DFT results

MgO (Fm-3m), Sb on Mg's site, charge -1; HSE06; Sb–O distance to the 3 nearest O neighbors 2.17 angstrom; Sb–O stretching force constant for the 3 nearest O neighbors 6.5 eV/Å²; d(Sb–O) for the 4th–6th nearest O atoms 2.57 angstrom; radial spring constant between antimony and the 4th to 6th closest oxygen atoms 1.9 eV/Å²